transition-state theory on HSE06-D3(BJ)//r2SCAN+rVV10 with a ωB97M-V cluster correction predicts that the etch step (*Ge)3GeH + H2O(g) → (*Ge)2GeH(OH) + *GeH (H2O breaking the Ge-Ge back bond) on Ge(111), with one H on each top Ge atom (1.25 nm² cell) (remark: r2SCAN+rVV10 missed its lab check on barriers) has a base-10 logarithm of the reaction rate in s⁻¹ per unoccupied site, starting from the gaseous reactant at 1 Torr and 25 °C of -31.0, a base-10 logarithm of the reaction rate in s⁻¹ per unoccupied site, starting from the gaseous reactant at 1 Torr and 250 °C of -16.6, a base-10 logarithm of the reaction rate in s⁻¹ per unoccupied site, starting from the gaseous reactant at 1 Torr and 600 °C of -8.8 and a common logarithm of the rate coefficient in s⁻¹ for crossing the barrier from the adsorbed state at 25 °C of -24.7.
transition-state theory on HSE06-D3(BJ)//r2SCAN+rVV10 predicts that the reaction Si3H8(g) → Si2H5* + SiH3* (dissociative adsorption; Si2H5 goes to the Ge atom and SiH3 to the Si atom) at the two atoms of one dimer (bare Si and bare Ge) on otherwise H-covered Si(001)-2×1 (2.36 nm² cell) (remark: r2SCAN+rVV10 missed its lab check on barriers) has a log₁₀ of the rate of crossing the barrier from the gas, per free site, in s⁻¹, at p = 1 Torr and T = 400 °C of 3.6, a log₁₀ of the rate of crossing the barrier from the gas, per free site, in s⁻¹, at p = 1 Torr and T = 600 °C of 2.9, a log₁₀ of the rate of crossing the barrier from the gas, per free site, in s⁻¹, at p = 1 Torr and T = 800 °C of 2.5, a log₁₀ of the rate of crossing the barrier from the gas, per free site, in s⁻¹, at p = 1 Torr and T = 1000 °C of 2.2, a log10 of the rate coefficient in s⁻¹ for crossing the barrier out of the adsorbed state at 400 °C of 10.1 and a log10 of the rate coefficient in s⁻¹ for crossing the barrier out of the adsorbed state at 600 °C of 10.6.
transition-state theory on r2SCAN+rVV10 gives the etch step (*O)3GeF + HCl(g) → (*O)2GeClF + *OH (HCl breaking the Ge-O back bond; Ge in place of the reacting Si atom) on α-cristobalite SiO2(101) surface with 4.9 single silanols/nm² (computational cell spanning 1.63 nm² in the surface plane) (remark: this method missed its lab check on barriers) a base-10 logarithm of the reaction rate in s⁻¹ per unoccupied site, starting from the gaseous reactant at 1 Torr and 25 °C of -6.5, a base-10 logarithm of the reaction rate in s⁻¹ per unoccupied site, starting from the gaseous reactant at 1 Torr and 250 °C of -2.7, a base-10 logarithm of the reaction rate in s⁻¹ per unoccupied site, starting from the gaseous reactant at 1 Torr and 600 °C of -0.6, a common logarithm of the rate coefficient in s⁻¹ for crossing the barrier from the adsorbed state at 25 °C of -1.7, a common logarithm of the rate coefficient in s⁻¹ for crossing the barrier from the adsorbed state at 250 °C of 3.9 and a common logarithm of the rate coefficient in s⁻¹ for crossing the barrier from the adsorbed state at 600 °C of 6.9.
transition-state theory on HSE06-D3(BJ)//r2SCAN+rVV10 predicts that the reaction AsH3(g) + H* → AsH2* + H2(g) (exchange with a surface group; the two bonds swap partners) at a surface Si atom on H-covered Si(001)-2×1 (2.36 nm² cell) (remark: not checked against measurements) has a log₁₀ of the rate of crossing the barrier from the gas, per free site, in s⁻¹, at p = 1 Torr and T = 400 °C of -10.3, a log₁₀ of the rate of crossing the barrier from the gas, per free site, in s⁻¹, at p = 1 Torr and T = 600 °C of -7.2, a log₁₀ of the rate of crossing the barrier from the gas, per free site, in s⁻¹, at p = 1 Torr and T = 800 °C of -5.2, a log₁₀ of the rate of crossing the barrier from the gas, per free site, in s⁻¹, at p = 1 Torr and T = 1000 °C of -3.8, a log10 of the rate coefficient in s⁻¹ for crossing the barrier out of the adsorbed state at 400 °C of -2.9 and a log10 of the rate coefficient in s⁻¹ for crossing the barrier out of the adsorbed state at 600 °C of 0.5.
transition-state theory on RPBE//r2SCAN+rVV10 predicts that the reaction N-SiH2(NHtBu)* + NH3 → N-SiH2(NH2)* + tBuNH2 (co-reactant's ligand exchange; following N-H* + SiH2(NHtBu)2 → N-SiH2(NHtBu)* + tBuNH2; the grafted Si is bonded to one NH of the surface) on β-Si3N4(0001), surface coverage 6.0 NH2 nm⁻² and 6.0 NH nm⁻² (cell cross-section 1.50 nm² parallel to the surface) (remark: r2SCAN+rVV10 missed its lab check on barriers) has a log₁₀ of the rate of crossing the barrier from the gas, per free site, in s⁻¹, at p = 1 Torr and T = 100 °C of -18.1, a log₁₀ of the rate of crossing the barrier from the gas, per free site, in s⁻¹, at p = 1 Torr and T = 200 °C of -13.9, a log₁₀ of the rate of crossing the barrier from the gas, per free site, in s⁻¹, at p = 1 Torr and T = 300 °C of -11.2 and a log₁₀ of the rate of crossing the barrier from the gas, per free site, in s⁻¹, at p = 1 Torr and T = 400 °C of -9.3.
transition-state theory on r2SCAN+rVV10 predicts that the etch step HF(g) → F (on 3 Re) + H (on 3 Re) (HF breaking its H-F bond) on Re (0001) surface, no adsorbates (simulation cell with a 1.05 nm² cross-section parallel to the surface) (remark: not checked against measurements) has a log10 of the rate per vacant site in s⁻¹ for barrier crossing from the gas phase, 1 Torr and 250 °C of 4.9, a log10 of the rate per vacant site in s⁻¹ for barrier crossing from the gas phase, 1 Torr and 600 °C of 4.3, a log10 of the unimolecular rate constant in s⁻¹ at 25 °C, adsorbed state to transition state of 10.0, a log10 of the unimolecular rate constant in s⁻¹ at 250 °C, adsorbed state to transition state of 10.9 and a log10 of the unimolecular rate constant in s⁻¹ at 600 °C, adsorbed state to transition state of 11.3.
transition-state theory on r2SCAN+rVV10 predicts that the etch step (*C)3Si(OH) + HCl(g) → (*C)2SiCl(OH) + *CH (HCl breaking the Si-C back bond) on 4H-SiC(0001), with one OH on each top Si atom (0.98 nm² cell) (remark: this method missed its lab check on barriers; on the hexagonally stacked one of this polytype's two terraces) has a base-10 logarithm of the reaction rate in s⁻¹ per unoccupied site, starting from the gaseous reactant at 1 Torr and 25 °C of -56.6, a base-10 logarithm of the reaction rate in s⁻¹ per unoccupied site, starting from the gaseous reactant at 1 Torr and 250 °C of -31.5, a base-10 logarithm of the reaction rate in s⁻¹ per unoccupied site, starting from the gaseous reactant at 1 Torr and 600 °C of -18.0, a common logarithm of the rate coefficient in s⁻¹ for crossing the barrier from the adsorbed state at 25 °C of -52.0, a common logarithm of the rate coefficient in s⁻¹ for crossing the barrier from the adsorbed state at 250 °C of -24.7 and a common logarithm of the rate coefficient in s⁻¹ for crossing the barrier from the adsorbed state at 600 °C of -10.2.